{"compound": "LaZr2F11", "space_group": "Ibam, no. 72", "method": "r2SCAN", "root-mean-square displacement of fluorine atoms along a at 298 K [Å]": 0.122, "square root of the b-axis mean-square displacement of F at 298 K [Å]": 0.138, "square root of the c-axis mean-square displacement (MSD) of F at 298 K [Å]": 0.162}
{"compound": "strontium zirconium oxide (SrZrO3)", "space_group": "Pnma, no. 62", "method": "r2SCAN", "temperature coefficient of the conduction band edge at 300 K (fixed lattice) [meV/K]": -0.02, "zero-point renormalization of the conduction band minimum at fixed lattice parameters [meV]": -169, "CBM renormalization at 300 K without thermal expansion [meV]": -165}
{"compound": "Ag2VF6", "space_group": "P42/mnm", "method": "r2SCAN+U", "remark": "has imaginary modes; without LO-TO splitting", "highest phonon wavenumber at q = 0 (without LO–TO splitting) [cm⁻¹]": 613}
{"compound": "PN2H", "space_group": "P212121", "method": "r2SCAN", "mean on-site interatomic force constant (IFC) for P [N/m]": 832, "mean on-site interatomic force constant (IFC) for N [N/m]": 556, "mean on-site interatomic force constant (IFC) for H [N/m]": 254}
{"compound": "SrMn2(PO4)2", "space_group": "P-1, no. 2", "method": "r2SCAN+U and HSE06", "maximum polar LO phonon wavenumber [cm⁻¹]": 1177}
{"compound": "Nd4Si3S12", "space_group": "R3c, no. 161", "method": "r2SCAN", "remark": "without LO-TO splitting", "highest phonon wavenumber at q = 0 (without LO–TO splitting) [cm⁻¹]": 560}
{"compound": "SrAl2Si2", "space_group": "P-3m1, no. 164", "method": "HSE06 + spin-orbit coupling", "S_undoped(300 K) with DOS scattering [μV K⁻¹]": -6, "S_undoped(600 K) with DOS scattering [μV K⁻¹]": -23, "S_undoped(900 K) with DOS scattering [μV K⁻¹]": -39}
{"compound": "InAl3(BO3)4", "space_group": "R32, no. 155", "system": "at 600 K", "method": "r2SCAN", "wavenumber below which vibrational modes carry 50% of the heat current [cm⁻¹]": 101, "wavenumber below which vibrational modes carry 90% of the heat current [cm⁻¹]": 370}
{"compound": "CsCl-type ruthenium monosilicide", "method": "r2SCAN", "F_vib including zero-point energy at 50 K [meV atom⁻¹]": 47, "F_vib including zero-point energy at 100 K [meV atom⁻¹]": 45, "F_vib including zero-point energy at 200 K [meV atom⁻¹]": 35, "F_vib including zero-point energy at 298 K [meV atom⁻¹]": 15, "F_vib including zero-point energy at 600 K [meV atom⁻¹]": -85, "F_vib including zero-point energy at 1000 K [meV atom⁻¹]": -277}
{"compound": "Ga2GeO4F2", "space_group": "Pnma, no. 62", "system": "at 600 K", "method": "r2SCAN", "3rd-order/2nd-order force ratio in percent for thermal displacements with classical statistics": 20, "percentage share of four-phonon interactions in the scattering of heat-conducting phonons": 8, "percent of lattice heat conduction due to interband phonon tunneling": 13}
{"compound": "Mg3ZnO4", "space_group": "Cmmm, no. 65", "system": "at 600 K", "method": "r2SCAN", "3rd-order/2nd-order force ratio in percent for thermal displacements with classical statistics": 20, "percentage share of four-phonon interactions in the scattering of heat-conducting phonons": 20, "percent of lattice heat conduction due to interband phonon tunneling": 11}
{"compound": "HfPN3", "space_group": "C2/c, no. 15", "method": "r2SCAN", "mean on-site interatomic force constant (IFC) for Hf [N/m]": 316, "mean on-site interatomic force constant (IFC) for P [N/m]": 707, "mean on-site interatomic force constant (IFC) for N [N/m]": 373}